DFT (PBEsol) gives TlNa2Bi (Pmmn) a volume of 27.5 A^3/atom.
DFT (PBEsol) predicts that MoCo2Pt (I4/mmm, #139) has a volume of 12.5 A^3/atom.
DFT (PBEsol) gives ZrNi4Sb (F-43m, #216) a volume of 13.4 A^3/atom.
DFT (PBEsol) gives TaRuFeIn (F-43m, #216) a volume of 14.8 A^3/atom.
SevenNet-0 (machine-learned potential) predicts that AgCu4NiSn2 (Pm, #6) has a volume of 14.9 A^3/atom.
MACE-MPA-0 (machine-learned potential) gives Sc2FeAlC (P4/mmm) (at 6 GPa) a volume of 14.3 A^3/atom.
DFT (r2SCAN) gives Co3AsO8 (R-3m) (at 20 GPa) a volume of 9.0 A^3/atom.
DFT (r2SCAN) predicts that CaYPd4Si2P2 (P4mm, #99) (under uniaxial strain of +1% in the [110] direction) has a volume of 16.9 A^3/atom.
DFT (r2SCAN) predicts that Cs2VBr4I2 (I4/mmm) has a volume of 37.4 A^3/atom.
DFT (LDA) predicts that SrTeSe2 (P4mm, #99) has a volume of 27.2 A^3/atom.
DFT (r2SCAN) predicts that InGaPAs (Pmm2, #25) has a volume of 24.2 A^3/atom.
Stillinger-Weber (force field) gives Cd3Hg2S4Te (Imm2, #44) a volume of 26.5 A^3/atom.
DFT (PBEsol) predicts that LiTiPb2O6 (R3) (+3% uniaxial strain along [1-100]) has a volume of 12.7 A^3/atom.
DFT (PBEsol) predicts that Rb2TeO2F4 (I4/m, #87) (remark: doubtful: two programs disagree under PBEsol) has a volume of 19.2 A^3/atom.
Stillinger-Weber (force field) predicts that Cd2STe (R3m, #160) (R3m ordered phase, 25% dissimilar pairs) has a volume of 29.1 A^3/atom.
DFT (r2SCAN) gives Ba4AsI5 (Immm, #71) a volume of 47.3 A^3/atom.